DFT results

When the Cu$_2$FeAlO$_4$(10-10) surface [P-3m1, trigonal] (4.9 Å film) is calculated with PBEsol+DMFT, the largest long-lived d-shell local moment in the paramagnetic state is 4.725 Bohr magnetons and the maximum short-time (τ = 0) d-shell moment is 4.751 Bohr magnetons.
When a substitutional Te impurity at the Se site in La$_2$AsSe [P4/mmm, tetragonal] (1 in 8) is calculated with r2SCAN meta-GGA, the substitutional energy is 1.09 eV.
When RuAl2 [I4/mmm] is calculated with SCAN, the enthalpy of formation is -0.85 eV atom⁻¹.
We ran HSE06 hybrid DFT on Na substituting for Ca in CaY2ZrAs4 [P2/m] (1 in 4) and found that its N(E) within ~0.4 eV of E$_F$ is 0.177 states/eV per atom.
When the (11-20) surface of Cs4KH5 [R-3m] (4.3 Å film) is calculated with GAM, the electron affinity χ is 0.98 eV.
When Nb substituting for Ta (site 1 of 2) in Ta4AlB10 [P6/mmm] (25% Nb) is calculated with r²SCAN+SOC, the N(E) within ~0.4 eV of E$_F$ is 0.246 states/eV per atom.
When TiAl3N4 [I4/mmm] is calculated with r2SCAN meta-GGA, the N(E) within ~0.4 eV of E$_F$ is 0.272 states/eV per atom.
We ran r2SCAN meta-GGA on a neutral La antisite on the Ru site in La$_2$Ru$_2$Zn [C2/m, monoclinic] (30-atom cell, from the pure elements) and found that its defect formation energy is 1.10 eV.